Simulation summary

At the r2SCAN on r2SCAN+rVV10 geometries level, a surface Si atom (bonded to 3 Ge, and to C of the adsorbate; 0.4 Å below the adsorbate-free surface's top heavy atom) beside reacted ZnEt2 (split into C2H5Zn (on Ge) and C2H5 (on Si)) on bare Si0.5Ge0.5(100) slab with surface dimers buckled in a p(2 × 2) pattern (adsorption density 0.82 nm⁻²) (remark: one random arrangement of the alloy; other products may be lower) shows a ground-state partial charge on Si from Bader analysis of 1.04 e and a Bader charge on core-ionised Si, counting the hole's positive charge of -0.01 e.
According to r2SCAN on r2SCAN+rVV10 geometries, a surface Si atom (bonded to 3 N, and to Ru of the adsorbate; 0.2 Å below the adsorbate-free surface's top heavy atom) beside intact adsorbed Ru(EtCp)2 on pristine β-Si3N4(0001) (adsorption density 0.67 nm⁻²) (remark: the surface is metastable, as it has a lower form; partly dissociated, with a bond stretched by over 18%) has a ground-state partial charge on Si from Bader analysis of 2.50 e and a Bader charge on core-ionised Si, counting the hole's positive charge of 2.11 e.
At the r2SCAN on r2SCAN+rVV10 geometries level, a surface Si atom (bonded to F and 3 Si, and to N of the adsorbate; 1.2 Å below the adsorbate-free surface's top heavy atom) beside intact adsorbed HfCp(NMe2)3 on Si(100)-(2×1), with one F on each dimer atom (coverage 0.85 per nm²) (remark: partly dissociated, with a bond stretched by over 18%; at best metastable, as a reacted form is lower) shows a ground-state partial charge on Si from Bader analysis of 1.25 e and a Bader charge on core-ionised Si, counting the hole's positive charge of 0.14 e.
According to r2SCAN on r2SCAN+rVV10 geometries, a surface Si atom (bonded to O and 2 C, and to C of the adsorbate; 1.4 Å below the adsorbate-free surface's top heavy atom) beside reacted CH2 (turned into C2H5 (with CH3 from the slab, on Si)) on low-cristobalite SiO2 (101) facet carrying trimethylsilyloxy groups at 2.4/nm² and OH at 2.4/nm² (adsorption density 0.61 nm⁻²) (remark: one of several forms of this termination; other products may be lower) has a ground-state partial charge on Si from Bader analysis of 2.89 e and a Bader charge on core-ionised Si, counting the hole's positive charge of 2.11 e.